DFT results

r2SCAN meta-GGA predicts that the point defect V_{Mn}× in Co3MnSi6 in No. 164 has a net moment change per monovacancy (ΔM_vac) of 0.00 μB.
r2SCAN+U predicts that the point defect V_{O}× in Al6Co2MgO12 in No. 141 has a net moment change per monovacancy (ΔM_vac) of 0.00 μB.